We ran BEEF-vdW on Mo3Rh [Pm-3n] (-0.75% biaxial strain in the (110) plane) and found that its cell volume per atom is 15.4 Å³/atom.

We ran r²SCAN+rVV10 on trigonal MoCr2S2Se4 [P3m1, trigonal] and found that its cell volume per atom is 19.2 Å³/atom.